Computed values

MnFe2Ni3(100) surface (space group P4/nmm, no. 129), 7.0 Å film; DFT (LDA); magnetic moment per atom 1.8 μ_B/atom
HfRuSb (space group F-43m), neutral Sb-on-Ru antisite, 24-atom cell; SOGGA; electronic density of states near the Fermi level (within about 0.4 eV) 0.443 states/eV per atom
TaNb5Co7 (space group R3m, no. 160); DFT-HSE06; E_f 0.2 eV atom⁻¹
double perovskite MgLa2GeO6; r2SCANh; computed largest gap near EF 5.798 eV; computed occupied-unoccupied gap 5.798 eV
Y6As5Bi (space group C2/m, no. 12), neutral O in an interstitial position (O_i), 36-atom cell, from the pure elements; MACE-MPA-0 (machine-learned potential); E_f -2.3 eV
NbSe2IBr (space group P-1, no. 2), free-standing 2D crystal, 4 layers; rVV10; E_vac − E_VBM 5.2 eV
Sr2PdCuAs4, (110)-oriented film, about 8 Å thick (on the ordered crystal's own axes), with Ni for the outermost Pd; DFT-r2SCAN; electronic density of states near the Fermi level (within about 0.2 eV) 0.426 states/eV per atom
platinum(IV) selenide (PtSe2), Se-site Cl (ClSe) in a sheet, 12.5% Cl; DFT-PBEsol; electronic density of states near the Fermi level (within about 0.4 eV) 0.304 states/eV per atom
HgZn2SSe2(010) surface (space group Cm, no. 8), 4.0 Å film; SCAN+rVV10; electron affinity 3.8 eV
VMo7 (space group R-3m, no. 166), neutral vanadium vacancy (Vac_V), 32-atom cell, V-rich; vdW-DF2 (remark: doubtful: it includes the strain energy of another functional's geometry); E_f 2.5 eV
InTaO4 (space group C2/m); DFT-r2SCAN; median energy of optical excitations 8.355 eV
SrMg3Ag2 (space group P6/mmm, no. 191), neutral H in an interstitial position (H_i), 36-atom cell; DFT-r2SCAN; electronic density of states near the Fermi level (within about 0.4 eV) 0.460 states/eV per atom
SnPt4S10 (space group C2/m), neutral S vacancy (site 1 of 5), 30-atom cell, from the pure elements; optB88-vdW (remark: doubtful: it includes the strain energy of another functional's geometry); E_f 2.1 eV
BaSrCuGe, (11-20)-oriented film, about 9 Å thick (on the ordered crystal's own axes); DFT-r2SCAN; work function φ 2.6 eV
Ir3Ni, (100)-oriented film, about 8 Å thick, with Pt for the outermost Ir; DFT-PBEsol; electronic density of states near the Fermi level (within about 0.2 eV) 1.275 states/eV per atom; spin polarization near the Fermi level 0.21 %; maximum local spin moment 0.292 μB
ScPdAuAg(100) surface (space group I-4m2, no. 119), 8.0 Å film; DFT-r2SCAN; electronic density of states near the Fermi level (within about 0.2 eV) 0.708 states/eV per atom
RbNaMg2P2 (space group P4mm, no. 99), Rb-site Ba (BaRb), 1 in 8; SOGGA; computed largest gap near EF 1.071 eV; computed occupied-unoccupied gap 0.000 eV
WRu4 (space group I4/m, no. 87); RPA@r2SCAN; E_f 0.1 eV atom⁻¹
Sr3RhN3 (space group P63/m, no. 176), Rh-site Ga (GaRh), 1 in 4; DFT-r2SCAN; substitution energy E_sub -1.0 eV
gadolinium ditelluride (GdTe2) (space group P4/nmm, no. 129), (100) surface plane, 6.6 Å film; DFT-PBEsol (remark: doubtful); electronic density of states near the Fermi level (within about 0.2 eV) 0.645 states/eV per atom
TiNbMo6 (space group Amm2, no. 38), neutral Ti-on-Mo antisite (TiMo) (site 1 of 4), 32-atom cell, from the pure elements; DFT-PBEsol; E_f -0.1 eV
CuMn2Se4 (space group Fd-3m), neutral Se-on-Cu antisite, 28-atom cell, from the pure elements; GAM (remark: doubtful: it includes the strain energy of another functional's geometry); E_f 1.8 eV
VInF3 (space group C2/m), (010) surface, 8.0 Å film; DFT-r2SCAN; γ_surf 0.4 J m-2
La2ScAlO6 (space group R3, no. 146), neutral interstitial Al (Al_i), 30-atom cell, from the pure elements; DFT-r2SCAN; E_f 2.3 eV
MgHg2SSe2 (space group Cmc21, no. 36); HSE12s; computed E_gap 1.3 eV
PtNi2CuAl2 (space group P4mm, no. 99); DFT-r2SCAN; E_f -0.5 eV atom⁻¹
Sc3Ru2Al (space group P4/mmm); HISS; electronic density of states near the Fermi level (within about 0.2 eV) 0.360 states/eV per atom
Cu2ZnSnO4 (space group C2/m, no. 12), Zn-site Cd (CdZn), 1 in 4; DFT-r2SCAN; cell length a 11.72 Å; unit-cell parameter b 3.185 Å; c-axis lattice parameter 5.569 Å; ⟨dNN⟩ (dopant site, 6-fold coordination) 2.281 Å; change in average atomic volume 2.888 %
Hf3Zr2TaN6 (space group P3m1, no. 156), neutral Hf vacancy (VHf) (site 3 of 3), 48-atom cell; DFT-r2SCAN; electronic density of states near the Fermi level (within about 0.4 eV) 0.236 states/eV per atom
IrPtTe6 (space group R-3), Fe substituting for Ir, 1 in 4; BEEF-vdW; electronic density of states near the Fermi level (within about 0.4 eV) 0.460 states/eV per atom
YAg2Al (space group Fm-3m, no. 225), Ag-site Zn (ZnAg), 1 in 32; DFT-r2SCAN; cell length a 6.796 Å; ⟨dNN⟩ (dopant site, 8-fold coordination) 2.894 Å; change in average atomic volume -0.298 %
CaPd3S4 (space group Pm-3n, no. 223), S-site N (NS), 1 in 16; CAM-B3LYP (remark: doubtful); computed largest gap near EF 2.228 eV; computed occupied-unoccupied gap 2.228 eV